Within DFT (LDA), Al₅PBi₂Sb₂ (space group #160) (-0.8% biaxial strain parallel to (0001)) is found to have a volume per atom of 28 A^3/atom.

Within PET-OMat-S (machine-learned potential), AlSc₂Y₂N₅ (space group #160) is found to have a volume per atom of 12 A^3/atom.

Within DFT (PBEsol), AlCu₆Ge (space group #187) is found to have a volume per atom of 12 A^3/atom.

Fe₂Mn₂ZrHfP₄ (space group #21) was studied in TM, where its volume per atom equals 13 A^3/atom.